triclinic C10H20MgO12 [No. 2] | HSE06+D3(BJ) | electron effective mass 2.04 m_e
trigonal BeNa2GeAs2 [No. 156] | GGA-PBEsol (remark: doubtful) | electron effective mass 0.34 m_e
monoclinic Sn2Hg2S3Te [No. 8] | r²SCAN (remark: doubtful: the gap is so narrow that the bands may be inverted) | electron effective mass 0.27 m_e
orthorhombic MoNb2O8 [No. 35] | HSE06 | electron effective mass 1.41 m_e
monoclinic CdI3 [No. 5], +0.8% biaxial strain in the (100) plane | mBEEF (remark: doubtful) | electron effective mass 1.60 m_e
hexagonal OsO2F4 [No. 169], +1.5% biaxial strain in the (0001) plane | HSE06+D3(BJ) | electron effective mass 4.67 m_e
orthorhombic C3H7NO2Se [No. 19] | r2SCAN+D3(BJ) | electron effective mass 1.96 m_e
hexagonal GaAlZn4O7 [No. 194], +3% biaxial strain in the (0001) plane | r²SCAN | electron effective mass 0.24 m_e
tetragonal TaTl2SCl5 [No. 107] | rMS-RPBEl (remark: doubtful) | electron effective mass 2.30 m_e
CdHfF6 [R-3] | r²SCAN | electron effective mass 0.64 m_e
orthorhombic AgRb3H4 [No. 44] | TPSS | electron effective mass 0.83 m_e
cubic GaLiK2F6 [No. 225], at 2.5 GPa | PBEsol+D3(BJ) | electron effective mass 0.66 m_e
rocksaline MoMgN2, +3% biaxial strain in the (0001) plane | optB88-vdW (remark: doubtful: the gap is so narrow that the bands may be inverted) | electron effective mass 0.56 m_e
SnO2 [P21/c] | SG4 | electron effective mass 0.21 m_e [experiment: SnO2 (P42/mnm): electron mass 0.3 m_e (density-of-states)]
monoclinic C14H14Cl2N2O4Pt [No. 15] | HSE06+D3 | electron effective mass 3.59 m_e
monoclinic lead(II) oxalate [No. 15], -0.8% biaxial strain in the (010) plane | vdW-DF2 | electron effective mass 2.41 m_e